Computed values

r2SCAN+rVV10 gives GaMe3 adsorbed on Pt(111), with a quarter layer of O in fcc hollows (2×2) (molecularly adsorbed at 0.94 per nm²) (remark: at best metastable, as a reacted form is lower in r2SCAN+rVV10) a shortest Ga-O bond length between adsorbate and surface of 2.12 angstrom, a largest Δd(Ga-C) on adsorption of 0.050 angstrom and a largest Δd(C-H) on adsorption of 0.030 angstrom.